Calculated properties

orthorhombic Ag2BaGeS4 (001) surface (I222), 4.0 Å thick layer | HSE06 | conduction band minimum below the vacuum level: 3.1 eV